formula  symmetry  system  functional  result
ZrNb3N4  P-6m2  F substituting for N (next to 6 Nb), 1 in 16  r2SCAN+SOC  density of electronic states g(E) within roughly 0.4 eV on either side of the Fermi level 0.311 states/eV per atom
Ca<sub>4</sub>IrCu  C2/c  neutral calcium antisite on the copper site, 24-atom supercell, elemental reference states  DFT-r2SCAN  defect formation enthalpy ΔH<sub>f</sub> 1.7 eV
NbWMoCo<sub>5</sub>  Amm2  -  DFT-r2SCAN  density of electronic states g(E) within roughly 0.4 eV on either side of the Fermi level 0.879 states/eV per atom; spin polarization ratio near the Fermi energy -8.35 %; largest local magnetic moment (spin contribution) 1.406 μ_B
Ta<sub>2</sub>NbMo<sub>2</sub>S<sub>10</sub>  Cm  -  r2SCAN+D3(BJ)  enthalpy of formation -1.2 eV per atom
Cs<sub>2</sub>Rb<sub>2</sub>Na<sub>4</sub>SeS<sub>3</sub>  I4mm  -  MACE-MPA-0 (machine-learned potential)  isotropic aggregate V<sub>S</sub> 1.895 km s⁻¹; Θ<sub>D</sub> (elastic) 200.5 K
W<sub>3</sub>GeSi<sub>5</sub>  Fmm2  bismuth substitutional on silicon (next to 1 Ge, 4 Si and 5 W), substituted fraction x = 1/15  DFT-PBEsol  density of electronic states g(E) within roughly 0.4 eV on either side of the Fermi level 0.189 states/eV per atom
BaNiGe(001) surface  Cmce  film thickness 11.6 Å  DFT-PBEsol  surface formation energy 1.2 J/m²
Mg<sub>7</sub>In  Fm-3m  gallium substitutional on indium, substituted fraction x = 1/8  DFT-r2SCAN  ΔE<sub>sub</sub> 0.2 eV